{"compound": "interstitial hydrogen in amorphous indium gallium zinc oxide (In:Ga:Zn = 2:1:1)", "system": "sample #8, 171 atoms", "method": "r²SCAN + transition-state theory", "remark": "a learned potential made the glass; the activation energy is too high, to judge by measurements", "activation energy of the defect's diffusivity at charge +1, 100 to 400 °C [eV]": 1.48, "log₁₀(D₀ / cm² s⁻¹) for charge state +1, 100–400 °C": -1.6}
{"compound": "an O vacancy in amorphous In-Ga-Zn oxide (In:Ga:Zn = 4:2:3)", "system": "168-atom sample no. 6", "method": "HSE06 (relaxed in HSE06) + transition-state theory with r²SCAN prefactors", "remark": "a learned potential made the glass; not checked against measurements; corrected for the glass's own relaxation", "activation energy of the defect's diffusivity at charge +2, 100 to 400 °C [eV]": 1.22, "log₁₀(D₀ / cm² s⁻¹) for charge state +2, 100–400 °C": -0.9}
{"compound": "oxygen vacancy in amorphous gallium–zinc oxide (Ga:Zn atomic ratio 1:1)", "system": "sample #8, 162 atoms", "method": "HSE06 (relaxed in HSE06) + transition-state theory with r²SCAN prefactors", "remark": "a learned potential made the glass; not checked against measurements", "activation energy of the defect's diffusivity at charge +2, 100 to 400 °C [eV]": 2.27, "log₁₀(D₀ / cm² s⁻¹) for charge state +2, 100–400 °C": 0.3}
{"compound": "oxygen vacancy point defect in non-crystalline In₂O₃", "system": "sample #6, 180 atoms", "method": "r²SCAN + transition-state theory", "remark": "a learned potential made the glass; not checked against measurements; corrected for the glass's own relaxation", "activation energy of the defect's diffusivity at charge +2, 100 to 400 °C [eV]": 1.01, "log₁₀(D₀ / cm² s⁻¹) for charge state +2, 100–400 °C": -1.2}
{"compound": "V_O defect in amorphous InGaZnO₄ with a low density of 5.53 g/cm³", "system": "sample #5, 168 atoms", "method": "HSE06 (relaxed in HSE06) + transition-state theory with r²SCAN prefactors", "remark": "a learned potential made the glass; not checked against measurements; corrected for the glass's own relaxation", "activation energy of the defect's diffusivity at charge +2, 100 to 400 °C [eV]": 1.44, "log₁₀(D₀ / cm² s⁻¹) for charge state +2, 100–400 °C": -1.6}
{"compound": "interstitial H in amorphous In-Zn oxide (In:Zn = 1:1)", "system": "162-atom sample no. 2", "method": "DD-PBE0 + transition-state theory with r²SCAN prefactors", "remark": "a learned potential made the glass; the activation energy is too high, to judge by measurements", "activation energy of the defect's diffusivity at charge +1, 100 to 400 °C [eV]": 1.11, "log₁₀(D₀ / cm² s⁻¹) for charge state +1, 100–400 °C": -2.2}
{"compound": "oxygen vacancy in amorphous indium–zinc oxide (In:Zn atomic ratio 1:3)", "system": "sample #6, 153 atoms", "method": "HSE06 + transition-state theory with r²SCAN prefactors", "remark": "a learned potential made the glass; not checked against measurements; corrected for the glass's own relaxation", "activation energy of the defect's diffusivity at charge +2, 100 to 400 °C [eV]": 1.40, "log₁₀(D₀ / cm² s⁻¹) for charge state +2, 100–400 °C": -0.2}
{"compound": "hydrogen interstitial (H_i) in amorphous In-Ga oxide with In:Ga = 1:1", "system": "sample #7, 180 atoms", "method": "r²SCAN + transition-state theory", "remark": "a learned potential made the glass; the activation energy is too high, to judge by measurements", "activation energy of the defect's diffusivity at charge +1, 100 to 400 °C [eV]": 1.60, "log₁₀(D₀ / cm² s⁻¹) for charge state +1, 100–400 °C": -0.8}
{"compound": "hydrogen interstitial (H_i) in amorphous Ga-Zn oxide with Ga:Zn = 5:1", "system": "sample #6, 174 atoms", "method": "r²SCAN + transition-state theory", "remark": "a learned potential made the glass; the activation energy is too high, to judge by measurements", "activation energy of the defect's diffusivity at charge +1, 100 to 400 °C [eV]": 1.74, "log₁₀(D₀ / cm² s⁻¹) for charge state +1, 100–400 °C": -0.3}
{"compound": "an O vacancy in amorphous In-Ga-Zn oxide (In:Ga:Zn = 1:1:2)", "system": "162-atom sample no. 5", "method": "HISS + transition-state theory with r²SCAN prefactors", "remark": "a learned potential made the glass; not checked against measurements", "activation energy of the defect's diffusivity at charge +2, 100 to 400 °C [eV]": 1.39, "log₁₀(D₀ / cm² s⁻¹) for charge state +2, 100–400 °C": -1.1}
{"compound": "oxygen vacancy in amorphous gallium–zinc oxide (Ga:Zn atomic ratio 1:2)", "system": "sample #1, 156 atoms", "method": "DD-PBE0 + transition-state theory with r²SCAN prefactors", "remark": "a learned potential made the glass; not checked against measurements", "activation energy of the defect's diffusivity at charge +2, 100 to 400 °C [eV]": 1.52, "log₁₀(D₀ / cm² s⁻¹) for charge state +2, 100–400 °C": -1.1}
{"compound": "interstitial hydrogen in amorphous indium gallium zinc oxide (In:Ga:Zn = 2:1:2)", "system": "sample #7, 161 atoms", "method": "r²SCAN + transition-state theory", "remark": "a learned potential made the glass; the activation energy is too high, to judge by measurements", "activation energy of the defect's diffusivity at charge +1, 100 to 400 °C [eV]": 1.22, "log₁₀(D₀ / cm² s⁻¹) for charge state +1, 100–400 °C": -1.3}
{"compound": "an O vacancy in amorphous In-Ga-Zn oxide (In:Ga:Zn = 4:1:1)", "system": "174-atom sample no. 2", "method": "HSE06 (relaxed in HSE06) + transition-state theory with r²SCAN prefactors", "remark": "a learned potential made the glass; not checked against measurements; the highest saddle's energy is only estimated; corrected for the glass's own relaxation", "activation energy of the defect's diffusivity at charge +2, 100 to 400 °C [eV]": 1.50, "log₁₀(D₀ / cm² s⁻¹) for charge state +2, 100–400 °C": -1.5}
{"compound": "oxygen vacancy in 2:3:1 amorphous In-Ga-Zn oxide (In:Ga:Zn cation ratio)", "system": "sample #6, 174 atoms", "method": "DD-PBE0 + transition-state theory with r²SCAN prefactors", "remark": "a learned potential made the glass; not checked against measurements; a lower path may be missing", "activation energy of the defect's diffusivity at charge +2, 100 to 400 °C [eV]": 1.68, "log₁₀(D₀ / cm² s⁻¹) for charge state +2, 100–400 °C": -1.5}
{"compound": "hydrogen interstitial (H_i) in amorphous Ga-Zn oxide with Ga:Zn = 2:1", "system": "sample mean", "method": "HSE06 + transition-state theory with r²SCAN prefactors", "remark": "a learned potential made the glass; the activation energy is too high, to judge by measurements", "activation energy of the defect's diffusivity at charge +1, 100 to 400 °C [eV]": 1.21}
{"compound": "oxygen vacancy point defect in non-crystalline Ga₂O₃", "system": "sample #1, 180 atoms", "method": "r²SCAN + transition-state theory", "remark": "a learned potential made the glass; not checked against measurements", "activation energy of the defect's diffusivity at charge +2, 100 to 400 °C [eV]": 2.01, "log₁₀(D₀ / cm² s⁻¹) for charge state +2, 100–400 °C": -0.3}
{"compound": "interstitial hydrogen in amorphous indium gallium zinc oxide (In:Ga:Zn = 3:1:2)", "system": "sample #1, 168 atoms", "method": "HSE06 (relaxed in HSE06) + transition-state theory with r²SCAN prefactors", "remark": "a learned potential made the glass; the activation energy is too high, to judge by measurements", "activation energy of the defect's diffusivity at charge +1, 100 to 400 °C [eV]": 0.93, "log₁₀(D₀ / cm² s⁻¹) for charge state +1, 100–400 °C": -2.5}
{"compound": "interstitial hydrogen in amorphous indium gallium zinc oxide (In:Ga:Zn = 10:1:1)", "system": "sample #3, 177 atoms", "method": "HSE06 + transition-state theory with r²SCAN prefactors", "remark": "a learned potential made the glass; the activation energy is too high, to judge by measurements", "activation energy of the defect's diffusivity at charge +1, 100 to 400 °C [eV]": 1.25, "log₁₀(D₀ / cm² s⁻¹) for charge state +1, 100–400 °C": -1.1}
{"compound": "interstitial hydrogen in amorphous indium gallium zinc oxide (In:Ga:Zn = 3:1:1)", "system": "sample #4, 168 atoms", "method": "r²SCAN + transition-state theory", "remark": "a learned potential made the glass; the activation energy is too high, to judge by measurements", "activation energy of the defect's diffusivity at charge +1, 100 to 400 °C [eV]": 1.22, "log₁₀(D₀ / cm² s⁻¹) for charge state +1, 100–400 °C": -2.0}
{"compound": "hydrogen interstitial (H_i) in amorphous In-Zn oxide with In:Zn = 2:1", "system": "sample #5, 168 atoms", "method": "HISS + transition-state theory with r²SCAN prefactors", "remark": "a learned potential made the glass; the activation energy is too high, to judge by measurements", "activation energy of the defect's diffusivity at charge +1, 100 to 400 °C [eV]": 1.41, "log₁₀(D₀ / cm² s⁻¹) for charge state +1, 100–400 °C": -1.0}
{"compound": "oxygen vacancy in amorphous indium–gallium oxide (In:Ga atomic ratio 3:1)", "system": "sample #6, 180 atoms", "method": "HISS + transition-state theory with r²SCAN prefactors", "remark": "a learned potential made the glass; not checked against measurements; corrected for the glass's own relaxation", "activation energy of the defect's diffusivity at charge +2, 100 to 400 °C [eV]": 1.32, "log₁₀(D₀ / cm² s⁻¹) for charge state +2, 100–400 °C": -1.1}
{"compound": "hydrogen interstitial (H_i) in amorphous In-Ga oxide with In:Ga = 1:5", "system": "sample #4, 180 atoms", "method": "HSE06 (relaxed in HSE06) + transition-state theory with r²SCAN prefactors", "remark": "a learned potential made the glass; the activation energy is too high, to judge by measurements", "activation energy of the defect's diffusivity at charge +1, 100 to 400 °C [eV]": 1.31, "log₁₀(D₀ / cm² s⁻¹) for charge state +1, 100–400 °C": -1.1}
{"compound": "interstitial hydrogen in amorphous indium gallium zinc oxide (In:Ga:Zn = 3:2:1)", "system": "sample mean", "method": "HISS + transition-state theory with r²SCAN prefactors", "remark": "a learned potential made the glass; the activation energy is too high, to judge by measurements", "activation energy of the defect's diffusivity at charge +1, 100 to 400 °C [eV]": 1.30}
{"compound": "hydrogen interstitial (H_i) in amorphous In-Ga oxide with In:Ga = 1:2", "system": "sample #5, 180 atoms", "method": "HSE06 + transition-state theory with r²SCAN prefactors", "remark": "a learned potential made the glass; the activation energy is too high, to judge by measurements", "activation energy of the defect's diffusivity at charge +1, 100 to 400 °C [eV]": 1.30, "log₁₀(D₀ / cm² s⁻¹) for charge state +1, 100–400 °C": -0.7}